{"formula": "gaseous PtMe3(NH2)⁺", "case": "doublet, cation of: amidotrimethylplatinum", "xc": "ωB97X-D3(BJ)", "net spin population on the amido moiety in the Hirshfeld scheme": 0.84}